DFT results

formula	symmetry	system	theory	remark	result
GaN	-	complex of a Sn dopant on a Ga site and a Zn dopant on a Ga site, ground-state configuration in each charge state	DD-r2SCAN	not checked against measurements	lowest eigenvalue of the elastic dipole tensor in charge state 0 (positive for lattice expansion) 9.8 eV; P2 (q = 0), elastic dipole tensor eigenvalue with P1 ≤ P2 ≤ P3 (positive for expansion) 10.6 eV; elastic dipole tensor, max. principal value (q = 0, > 0 for expansion) 10.7 eV
4H-SiC	-	complex of interstitial C and interstitial C, ground-state configuration in each charge state	DD-r2SCAN	not checked against measurements	lowest principal elastic dipole moment at charge +2 and EF = Ev (positive sign: defect expands the lattice) 6.0 eV; median eigenvalue of Pij for q = +2 and EF = Ev (positive = lattice expansion) 21.9 eV; maximum eigenvalue of the elastic dipole tensor Pij for q = +2 and EF = E_VBM (positive = expansive) 57.6 eV
alpha-Al₂O₃	R-3c	complex of a Zn dopant on an Al site and a Zn dopant on an Al site, ground-state configuration in each charge state	HSE06	the supercell may bias an open shell's anisotropy; not checked against measurements	lowest eigenvalue of the elastic dipole tensor in charge state 0 (positive for lattice expansion) 11.5 eV; P2 (q = 0), elastic dipole tensor eigenvalue with P1 ≤ P2 ≤ P3 (positive for expansion) 17.9 eV; elastic dipole tensor, max. principal value (q = 0, > 0 for expansion) 19.9 eV
monoclinic HfO₂	-	complex of a La dopant on a Hf site and a Ta dopant on a Hf site, ground-state configuration in each charge state	HSE06	the supercell may bias an open shell's anisotropy; not checked against measurements	lowest principal elastic dipole moment at charge +1 and EF = Ev (positive sign: defect expands the lattice) 7.2 eV; median eigenvalue of Pij for q = +1 and EF = Ev (positive = lattice expansion) 17.3 eV; maximum eigenvalue of the elastic dipole tensor Pij for q = +1 and EF = E_VBM (positive = expansive) 22.9 eV